DFT-HSE06 gives a two-dimensional (2D) nanosheet of BiSbSe₃ [R3m] (1L) a calculated min. direct gap of 1.491 eV.
r²SCAN+rVV10 predicts that a neutral S-on-Sn antisite in HfSnS3Se [P3m1] (24-atom cell, from the pure elements) (remark: doubtful: it includes the strain energy of another functional's geometry) has a formation energy E_f of 3.21 eV.
SCAN gives a neutral Hg vacancy in Hg2SSe [P-4m2] (32-atom cell) a calculated occupied-unoccupied gap of 0.000 eV.
DFT (LDA) gives BHfRu [P6̄2m] (remark: doubtful: the average over energy may be far from the value at the Fermi level itself, and can even change the other way) a density of states within about 0.4 eV of the Fermi energy of 0.244 states/eV per atom.
DFT-PBEsol gives Co₄LaTb [F4̄3m] a density of states within about 0.4 eV of the Fermi energy of 2.113 states/eV per atom, a spin polarization ratio near the Fermi energy of -61.50 % and a maximum atom-resolved spin moment of 5.843 Bohr magnetons.
DFT-PBE predicts that WNbSi4 [I41/amd] has a calculated bandgap energy of 0.00 eV.
rev-vdW-DF2 predicts that CuFeI4 [P2/m] has a mean layer spacing of 6.598 Å.
HSE03 predicts that the (112̄0) surface plane of vanadium monoselenide (VSe) [P6₃/mmc] (7.3-Å-thick slab) (remark: not the ground state) has a maximum atom-resolved spin moment of 2.548 Bohr magnetons.